First-principles data

crystal & case & method & remark & result \\
\hline
gaseous AsClBr2⁺ & doublet, cation of: dibromochloroarsine & ωB97X-D3(BJ) & - & r(As-Cl) 2.078 angstrom; center-to-ligand As-Br separation 2.229 angstrom; bromine–arsenic–bromine angle 111 deg; θ(Br–As–Cl) 109 deg \\
an extra Sn atom in amorphous Ta75Si25 & relaxed from the largest voids, mean over sites & r²SCAN & a learned potential made the glass & net Bader charge on Sn at the saddle point of the lowest-barrier jump -0.53 e; VB(Sn) at the TS of the lowest-Ea hop 20.1 Å³; magnetic moment of Sn at the easiest hop's saddle 0.0 Bohr magnetons; nearest-neighbor distance of Sn at the saddle point of the lowest-barrier hop 2.60 angstrom \\
amorphous gallium-zinc oxide (1:1 Ga:Zn) & Ga atom (neighbours O at 1.79, 1.85 and 1.87 Å; nearest metal Ga at 2.60 Å; 1.61 Å from the defect) with the most spin in its sphere at an O vacancy (charge +1; the missing O was bonded to 3 Ga; nearest metals Ga at 1.6 Å, Ga at 1.9 Å, Ga at 2.7 Å, Zn at 3.2 Å and Zn at 3.2 Å) & r²SCAN & not checked against measurements; a learned potential made the glass; this method's Ga and In couplings were 30 to 70% too small in two measured radicals; the isotropic part lacks core polarization; this form is never the stable one in HSE06 & Ga-69 isotropic HFCC 951 MHz; smallest-magnitude principal component of the ⁶⁹Ga HFC tensor 881 MHz; intermediate-magnitude principal value of the ⁶⁹Ga hyperfine tensor 887 MHz; largest-magnitude principal value of the ⁶⁹Ga hyperfine tensor 1085 MHz \\
reaction HfCl2Br2(g) → HfClBr2(g) + Cl(g) & - & PBE0-D3(BJ)//ωB97X-D3(BJ) & not checked against measurements & energy required to break the bond at T = 0 K 5.18 eV \\